Formula & Case & Functional & Remark & Result \\
\hline
dehydrated amorphous SiO2 surface exposing strained silicon atoms and bearing 1.4 free OH groups per square nanometer & C atom (bonded to H, 2 C and Co; one of 5 alike) of intact adsorbed CoCp(CO)2, coverage 0.69 per nm² & PBEsol ΔSCF on r²SCAN+rVV10 geometries & not checked against measurements; one small patch, and a learned potential made the glass; the surface is metastable, as it has a lower form; at best metastable, as a reacted form is lower & core-level C 1s binding-energy shift (relative to C bonded to H, 2 C and Co in gaseous CoCp(CO)2) 0.76 eV \\
dissociation of adsorbed CH3CH2I into adsorbed C2H5 and I on Mo(110) with 2.3 preadsorbed Cp ligands per nm² & 1.75 nm² cell & r²SCAN+rVV10//rev-vdW-DF2 & the same calculation in rev-vdW-DF2 missed its lab check on clean surfaces' barriers & activation energy from the adsorbed reactant 0.27 eV; E_a,rev (from separately adsorbed products) 2.66 eV \\